First-principles data

When O2Zr (monoclinic, P21/c) is measured, the mean surface energy is 1.9 J/m² (surface enthalpy, derived from calorimetric data). Calculations on a monoclinic O2Zr(010) slab (film 7.8 angstroms in thickness) with DFT-PBE (remark: doubtful: it includes the strain energy of another functional's geometry) yield a surface formation energy of 2.4 J/m2.

With HSE06@PBE, we obtain for a scheelite-type CaMoO4(001) slab (I41/a) (film 11.6 angstroms in thickness) a valence band maximum below the vacuum level of 8.7 eV.

Calculations on the (010) surface of Al4P2AsSb (Cm) (6.1 Å film) with HSE06@PBE (remark: doubtful: the step to a band edge, which was taken from another method's bands, may not hold here) yield a conduction band minimum below the vacuum level of 4.8 eV.

Calculations on cooperite (PtS) with vdW-DF2 yield an incompressibility of 106 GPa.

Calculations on a substitutional phosphorus impurity at the selenium site (P_Se) (site 2 of 4) in Hf3Se8W (Pmm2) (1 of 16 replaced) with PET-MAD-S 1.6 (machine-learned potential) (remark: doubtful: it includes the strain energy of another functional's geometry) yield a substitution energy E_sub of 1.9 eV.

With PET-OMAD-S (machine-learned potential), we obtain for ordered CdS0.5Te0.5 (P3m1) an average volume per atom of 29 Å3/atom.

With DFT-PBE, we obtain for ordered Sn0.5Ge0.5O2 (P21/c) a lattice parameter a of 4.966 Å, a cell length b of 4.970 Å, a lattice parameter c of 4.991 Å and an angle β between the conventional lattice vectors a and c of 93.43 deg.

Calculations on MnCrGa2 (Fm-3m) with PET-OMat-S (machine-learned potential) yield a formation enthalpy of 0.0 eV per atom.

Calculations on the (001) surface of rutile GeO2 (P42/mnm) (4.3 Å film) with revTPSS yield a valence band maximum below the vacuum level of 6.9 eV.

Calculations on the (010) surface of HFeSe2 (Pnnm) (8.9 Å film) with DFT-PBE yield a surface formation energy of 0.3 J/m2.

Calculations on the (100) surface of Al2SeS (Pmn21) (7.5 Å film) with DFT (LDA) yield a valence band maximum below the vacuum level of 5.4 eV.

Calculations on a neutral Ga-on-In antisite in InGaNAs (R3m) (28-atom cell) with DFT-PBE yield an average outward breathing displacement of the defect's nearest neighbours of -0.168 Å and a maximum host-atom displacement of 0.169 Å.